formula & space group & system & theory & Bader charge of Lu (ground state) [e] \\
\hline
monoclinic HfO2 & P21/c & Al on Hf's site next to Lu on Hf's site, charge -2, atom: Lu with 7 O at 2.14 to 2.41 Å, part of the defect & DFT (r2SCAN) & 2.21 \\